Calculated properties

triclinic manganese chromium selenide MnCr₂Se₄ in P1̄, point defect Hᵢ⁰, 28-atom cell, from the pure elements by HSE (remark: doubtful: it includes the strain energy of another functional's geometry) -> formation energy 2.09 eV